DFT results

Compound & Symmetry & Case & Method & Remark & Result \\
\hline
cesium tetrafluoroarsenite & #5 & (100) face, 15.2 Å film & r²SCAN & - & ionization energy 7.1 eV \\
Ba$_3$ZrTa$_2$O$_9$ & #123 & substitutional N on the O site (site 2 of 4), 1 in 18 & SevenNet-l3i5 (machine-learned potential) & - & substitution energy 2.3 eV \\
HfPd$_3$ & #221 & - & r²SCAN+SOC & doubtful & density of states within about 0.4 eV of the Fermi level 0.514 states/eV per atom \\
Sc$_8$RuCu$_2$ & #12 & (110) face, 13.4 Å film & rev-vdW-DF2 & - & work function 3.3 eV \\
MgZr$_2$Pt & #99 & neutral Pt-on-Mg antisite defect, 32-atom cell, from the pure elements & r²SCAN & - & formation energy -1.4 eV \\
Ir3B2 & Fdd2 & neutral Ir vacancy (site 1 of 2), 30-atom cell & TASK & - & density of states within about 0.4 eV of the Fermi level 0.464 states/eV per atom \\
ordered Mo$_{0.5}$W$_{0.5}$Si$_3$C$_4$ & #38 & - & r²SCAN+rVV10 & doubtful: it includes the strain energy of another functional's geometry & energy of mixing from MoSi3C4 and WSi3C4 in the Fmm2 structure 25.49 meV/atom \\
TaMoFe$_4$ & #164 & (10-10) face, 4.0 Å film & r²SCAN & doubtful: it includes the strain energy of another functional's geometry & surface energy 2.7 J/m2 \\
Y$_6$NiSn$_2$ & #189 & substitutional Pb on the Sn site, 1 in 6 & HSE06 & - & substitution energy 0.3 eV \\
SrLaSi$_4$ & #119 & - & r²SCAN & - & lattice constant a 4.449 Å; lattice constant c 13.59 Å; density 4.185 g/cm³; mean distance to the nearest neighbour 2.600 Å; shortest distance between two atoms 2.292 Å \\
Ba2AgAuSb2 & P-6m2 & - & AM05 & - & density of states within about 0.4 eV of the Fermi level 0.117 states/eV per atom \\
Ti5As2S & Pbam & Se substituting for S, 1 in 4 & LAK & doubtful: it includes the strain energy of another functional's geometry & substitution energy 1.3 eV \\